threefold-coordinated Ge with two Si and one Ge neighbours and an unpaired dangling bond, near SiO<sub>2</sub> on relaxed Si<sub>0.75</sub>Ge<sub>0.25</sub>(001), 0.9 Å into the Si0.75Ge0.25 from interface 1, total charge 0, reaction: Ge• + H2 → Ge-H + H / LC-ωPBE (remark: one path at one site in one model; the released atom ends up bonded, not free; an end point may not be fully relaxed; the same calculation in HSE06 missed its lab check) / IS energy referenced to the separated reactants, neutral dangling bond and gas-phase H<sub>2</sub>: 0.07 eV / relative energy of the transition state (zero: separated neutral dangling bond and H<sub>2</sub> gas molecule): 1.46 eV / energy of the reaction-path end point relative to the neutral dangling bond and H<sub>2</sub> at infinite separation: 0.90 eV / energy of the separated products relative to the separated reactants: 1.12 eV
a C dangling bond (backed by three Si) near the interface of SiO2 on the polar faces of 4H-SiC (model 4), 0.8 Å into the 4H-SiC from interface 2, the C face, (000-1), of 4H-SiC against SiO2, total charge 0, reaction: C• + H2 → C-H + H / RPBE (remark: one path at one site in one model; the reactants have a lower arrangement; the same calculation in HSE06 missed its lab check) / IS energy referenced to the separated reactants, neutral dangling bond and gas-phase H<sub>2</sub>: 1.27 eV